Computed values

At the PBEsol level, Ga4PAsSb2 (No. 38) shows a bulk modulus K of 61 GPa.
According to PET-OMat-S (machine-learned potential), La2PtGa (P4/mmm) has a bulk modulus K of 62 GPa.
According to PET-OMat-S (machine-learned potential), NbCu (No. 123) has a bulk modulus K of 138 GPa.
According to rVV10, ZnPSe2S (No. 2) has a bulk modulus K of 32 GPa.